DFT results

Compound, Symmetry, Case, Theory, Remark, Result, lab value
ordered Mg0.25Cd0.75S0.5Se0.5, "R3m, no. 160", -, SevenNet-l3i5 (machine-learned potential), -, V/N 27.2 Å3/atom, -
Mg5TeSe4, Immm, -, PBEsol, -, formation energy from the elements -1.16 eV/atom, -
Bi2CN2O2, P-3m1, -, PBEsol+SOC, -, hole conductivity effective mass (directional harmonic mean) 0.978 m_e, -
Rb2NaCrI6, P-3m1, -, HSE06, -, formation energy from the elements -1.27 eV/atom, -
Ga4NP2As, "Cm, no. 8", -1.5% uniaxial strain along [001], PET-OMat-S (machine-learned potential), -, V/N 18.7 Å3/atom, -
Sb2S3, R-3c, at 1 GPa, GLLB-SC, -, theoretical smallest valence-to-conduction band gap at the same k-point 2.015 eV, "Sb2S3 (Pnma) at ambient pressure: smallest direct gap 1.72 eV (single crystal, direct, optical absorption)"
SnC, Imm2, -, rev-vdW-DF2, -, formation energy from the elements 1.41 eV/atom, -
Pd2AuTl, "P4/mmm, no. 123", -, r2SCAN, doubtful, E − E(Fm-3m ordering) 32.24 meV atom⁻¹, -
CdSnAsSb, "Cc, no. 9", +1% uniaxial strain along [001], PBEsol, -, theoretical bandgap 0.00 eV, -
V5W2, "R-3m, no. 166", -, PET-MAD-S 1.6 (machine-learned potential), -, elastic tensor component C44 57.33 GPa; polycrystalline Poisson's ratio ν (Hill average) 0.367; longitudinal wave velocity of the polycrystalline aggregate 4.731 km/s; vt (polycrystal) 2.168 km/s; Debye temperature from elastic constants 300.0 K, -
P2-type sodium cobalt oxide, -, +1.5% shear strain between [1-100] and [0001], HSE06, -, theoretical smallest valence-to-conduction band gap at the same k-point 4.156 eV; ΔE vs. the undeformed cell 0.426 meV atom⁻¹; shearing stress (τ) 0.942 GPa, -
ordered LuW0.5Mo0.5, "P4mm, no. 99", -, LDA, -, theoretical bandgap 0.00 eV, -
γ-silicon nitride, "Fd-3m, no. 227", +3% biaxial strain in the (111) plane, r2SCAN, -, median energy of optical excitations 10.45 eV; ΔE vs. the undeformed cell 36.66 meV atom⁻¹; direction-averaged in-plane stress σip (positive for tension) 22.76 GPa, -
Al2Ti2O7, "C2/c, no. 15", -, r2SCAN, doubtful, hole conductivity effective mass (directional harmonic mean) 2.890 m_e, -
Y2WMoGe2C, Cm, -, r2SCAN, -, mean distance between the germanium site and the 4 closest atoms 2.599 Å, -
InAl2As3, "Cm, no. 8", Cm order, PBEsol, -, electron band mass 0.07 m_e, -